Simulation summary

MoCr₂Ga [P4₂/mmc, No. 131] by r²SCAN -> formation energy from the elements 0.0 eV/atom
Cr2O2BrF [Pmm2] by r2SCAN+U+rVV10 -> average electron effective mass 2.10 m_e
Fe4Ir2InSi [P-4m2] by r²SCAN -> lightness in the CIE L*a*b* color space 79, redness (a*) 1, b* value 7, CIELAB chroma C* 7
YNi5Sn2 [Immm] by r²SCAN -> Y 4d electron count per atom (filled states) 2.1, yttrium 4d band centre (filled states only, Fermi level at zero) -2.43 eV, Ni 3d electron count per atom (filled states) 8.9, nickel 3d band centre (filled states only, Fermi level at zero) -1.76 eV, Sn 5s electron count per atom (filled states) 1.5, tin 5s band centre (filled states only, Fermi level at zero) -8.00 eV